First-principles data

Ta-Co-Ru-Al compound TaCoRuAl5 (Pmm2) by PBEsol -> formation energy per atom -0.34 eV/atom
francium hafnium fluoride (Fr2HfF6) (P-3m1) by r²SCAN -> formation energy per atom -3.73 eV/atom
Ag-Au-In compound Ag12AuIn3 (P4/mmm) by PBEsol -> formation energy per atom -0.06 eV/atom
Cu2ZnSnS2Se2 (Fmm2) by PBEsol -> formation energy per atom -0.42 eV/atom
TiSn2NbSe3S5 (Pm) by MS-PBEl (remark: doubtful: it includes the strain energy of another functional's geometry) -> formation energy per atom -0.63 eV/atom
sodium calcium scandium fluoride (NaCaScF6) (P3) by r²SCAN -> formation energy per atom -3.98 eV/atom
Mg2HgO3 (P2/m) by WC -> formation energy per atom -1.96 eV/atom
Hf4GaGeSi2 (P-6m2) by rSCAN (remark: doubtful: it includes the strain energy of another functional's geometry) -> formation energy per atom -0.51 eV/atom
barium lanthanum oxide (BaLa2O2) (I4/mmm) by AM05 (remark: doubtful: it relaxed to a cell whose proportions differ from the given one's by over 8%) -> formation energy per atom -2.18 eV/atom
Bi2Sn3Sb6 (R3m) by vdW-DF-cx (remark: doubtful: it includes the strain energy of another functional's geometry) -> formation energy per atom -0.02 eV/atom
Fe-Sn-Al compound Fe5SnAl4 (P4/mmm) by LDA (remark: doubtful: it includes the strain energy of another functional's geometry) -> formation energy per atom -0.27 eV/atom
Ta2IrAl5 (C2/m) by HSE06 -> formation energy per atom -0.33 eV/atom
yttrium scandium oxide (Y3ScO6) (R-3) by LAK -> formation energy per atom -3.94 eV/atom
Y4SbTe3 (Cmmm) by PBEsol -> formation energy per atom -1.36 eV/atom
MgAs2O6 (P-31m) by HSE06 -> formation energy per atom -1.71 eV/atom
gold mercury gallium sulfide (AuHg2GaS4) (I-42m) by HSE06 -> formation energy per atom -0.32 eV/atom
Ga2Al4N3P3 (P3m1) by GAM -> formation energy per atom -0.06 eV/atom
Co-Al compound Co2Al3 (P-3m1) by r²SCAN -> formation energy per atom -0.38 eV/atom
Ag2AuGaF6 (C2/m) by optB88-vdW (remark: doubtful: it includes the strain energy of another functional's geometry) -> formation energy per atom -1.70 eV/atom
Ga2Al4As3Sb3 (P3m1) by r²SCAN -> formation energy per atom -0.35 eV/atom
RbCaRhF6 (F-43m) by WC -> formation energy per atom -2.44 eV/atom
tin gallium sulfide (Sn4GaS8) (F-43m) by PBEsol -> formation energy per atom -0.41 eV/atom
Ag3Cu (Pmmn) by r²SCAN -> formation energy per atom 0.09 eV/atom
Ta-Ru compound Ta2Ru (P-3m1) by MACE-MPA-0 (machine-learned potential) -> formation energy per atom -0.27 eV/atom
InYPd5AsP (P4mm) by r²SCAN-L (remark: doubtful: it includes the strain energy of another functional's geometry) -> formation energy per atom -0.71 eV/atom
Ti5TaSiC3 (P3m1) by r²SCAN -> formation energy per atom -0.60 eV/atom
InGa3PAs2Sb (P1) by HSE06 -> formation energy per atom -0.36 eV/atom
Hf3Br2Cl4 (P3m1) by SevenNet-0+D3(BJ) (machine-learned potential) -> formation energy per atom -1.60 eV/atom
calcium praseodymium scandium oxide (CaPr2Sc2O7) (I4/mmm) by MACE-MPA-0 (machine-learned potential) -> formation energy per atom -3.39 eV/atom
Ta-Co-Al compound Ta2Co3Al3 (P4mm) by revTPSS (remark: doubtful: it includes the strain energy of another functional's geometry) -> formation energy per atom -0.24 eV/atom
SrPd2SnP (I4mm) by r²SCAN -> formation energy per atom -0.80 eV/atom
Al2BN2Sb (P3m1) by rev-vdW-DF2 -> formation energy per atom -0.54 eV/atom